Simulation summary

La2NiIr in P21/m / r2SCAN meta-GGA / states at Fermi level with spin-orbit coupling: 0.58 per eV per atom / cohesive energy with spin-orbit coupling: 5.21 eV/atom
Sc2HgTl in Fm-3m / r2SCAN meta-GGA / states at Fermi level with spin-orbit coupling: 0.64 per eV per atom
La2MgAu4Al3 in P-4m2 / r2SCAN meta-GGA / states at Fermi level with spin-orbit coupling: 0.65 per eV per atom
Cs2MoI5Br in I4mm / r2SCAN+U+rVV10 / states at Fermi level with spin-orbit coupling: 0.60 per eV per atom